Calculated properties

HSE06 on r²SCAN geometries run on Si₃Ge in the P-4m2 structure with phosphorus substituting for 12.5% of the germanium (1.5×10²¹ dopant atoms per cm³), periodically doped ordered alloy, neutral impurities, r2SCAN cell parameters from before doping, excluding SOC (remark: this method missed its lab check) finished: calculated change in the band gap on doping (between the host-like band edges) = -0.073 eV